DFT results

With r2SCAN, we obtain for an O atom (bonded to 2 In, 1 Ga and 1 Zn; 2.70 Å from the defect) at an O vacancy holding two H (charge +2; as one H on metal and a hydroxyl; the missing O was bonded to 2 Ga and 1 Zn; nearest metals Ga at 2.0 Å, Zn at 2.1 Å, Ga at 2.5 Å, Ga at 3.1 Å and In at 3.4 Å) in amorphous InGaZnO4 (a-InGaZnO4) (remark: such values missed their lab check; a learned potential made the glass) a quadrupole coupling C_Q of ¹⁷O of -2.82 MHz and a field-gradient asymmetry η of 0.42.